Simulation summary

With r²SCAN, we obtain for Fr2Cs2CuBr3 [Cmmm] an energy of formation of -1.41 eV per atom. With HSE, we obtain for TlAgMnSnBr6 [R3] an energy of formation of -0.93 eV per atom. With GGA-PBEsol, we obtain for CsCuAs [C2/m] an energy of formation of -0.26 eV per atom. Calculations on PtAu5Ag4 [P4/mmm] with PET-OMat-S (machine-learned potential) yield an energy of formation of -0.05 eV per atom. With HSE, we obtain for MgLaNO [Pca21] an energy of formation of -2.01 eV per atom. With DFT-LDA, we obtain for TiRuSi [Pnma] (remark: doubtful: it includes the strain energy of another functional's geometry) an energy of formation of -0.83 eV per atom. Calculations on RhNi4Al5 [P4/mmm] with r2SCAN+rVV10 (remark: doubtful: it includes the strain energy of another functional's geometry) yield an energy of formation of -0.76 eV per atom. Calculations on Mg2NiS4 [Imma] with MS2 (remark: doubtful: it includes the strain energy of another functional's geometry) yield an energy of formation of -0.85 eV per atom.